First-principles data

GeSi3O8 in P3_221, H(i) defect by r2SCAN with HSE06 band edges => (+/0) donor level above the valence band 4.01 eV, donor ionization energy (+/0) 2.96 eV
SrCa2BiN in P4/mmm, O(Bi) defect by hybrid DFT (HSE06) => (+/0) donor level above the valence band 0.36 eV, donor ionization energy (+/0) 0.47 eV
BaSr2GaO4F in I4/mcm, V(Ga) defect by hybrid DFT (HSE06) (remark: further charges may be stable) => (-/3-) transition level above the valence band 2.31 eV, (-/3-) transition level below the conduction band 3.42 eV
scheelite-type KTcO4 in I41/a, V on Tc's site by r2SCAN with HSE06 band edges => (+/0) donor level above the valence band 2.34 eV, donor ionization energy (+/0) 2.43 eV, (-/2-) double acceptor level below the conduction band 0.15 eV
Li2MgSi in P-43m, interstitial H by hybrid DFT (HSE06) => (+/-) transition level above the valence band 0.12 eV, (+/-) transition level below the conduction band 0.38 eV
brookite TiO2, Ti(i) defect by hybrid DFT (HSE06) => (3+/2+) triple donor level above the valence band 3.63 eV
wurtzite BeO in P6_3mc, Li(Be)–Li(Be) center by hybrid DFT (HSE06) => acceptor ionization energy (0/-) 0.94 eV, (0/-) acceptor level below the conduction band 8.63 eV
c-Si, Al(Si)–B(Si) center by hybrid DFT (HSE06) => acceptor ionization energy (0/-) 0.09 eV, (0/-) acceptor level below the conduction band 1.06 eV
MoN2 in P6_3/mmc, V(Mo) defect by hybrid DFT (HSE06) => acceptor ionization energy (0/-) 0.36 eV, (0/-) acceptor level below the conduction band 1.22 eV, (-/2-) double acceptor level above the valence band 0.68 eV, (-/2-) double acceptor level below the conduction band 0.90 eV, (2-/3-) triple acceptor level above the valence band 1.02 eV, (2-/3-) triple acceptor level below the conduction band 0.56 eV
monoclinic HfO2 in P2_1/c, Ba(Hf)–C(O) center by hybrid DFT (HSE06) (remark: Ba_Hf–C_O(-1) is lower with its parts further apart) => (+/-) transition level above the valence band 3.40 eV, (+/-) transition level below the conduction band 2.32 eV
a-In0.1429Ga0.1429Zn0.1429O0.5714, Ni(Zn) defect, mean across sites by hybrid DFT (HSE06) (remark: this method failed its lab check; a learned potential made the glass) => (+/0) donor level above the valence band 0.98 eV, donor ionization energy (+/0) 1.71 eV
RhSbSe in P2_13, V(Sb) defect by DD-RSH-CAM => (+/0) donor level above the valence band 0.34 eV, donor ionization energy (+/0) 0.67 eV